r2SCAN+rVV10//rev-vdW-DF2 gives the reaction CNH2* → CNH* + H* on Si-terminated CoSi2(111) (remark: the same calculation in rev-vdW-DF2 missed its lab check) an activation barrier from the adsorbed reactant of 1.25 eV.

r2SCAN with a full core hole gives an O atom (neighbours Zn at 1.88 Å (which has 4 O), Zn at 1.91 Å (4 O), In at 2.07 Å (5 O); 3.73 Å from the defect) at an O vacancy (charge 0; the missing O was bonded to 3 In; nearest metals In at 2.0 Å, Zn at 2.2 Å, In at 2.4 Å, In at 2.5 Å and In at 2.9 Å) in amorphous In-Ga-Zn oxide (In:Ga:Zn = 5:1:3) (remark: such values missed their lab check; a learned potential made the glass; the structure isn't a minimum in HSE06; it may ionize in a larger cell) a shift of the onset of the O K-edge absorption (relative to the same atom without the defect) of -0.37 eV and a shift of the centroid of the O K-edge absorption (relative to the same atom without the defect) of 0.08 eV.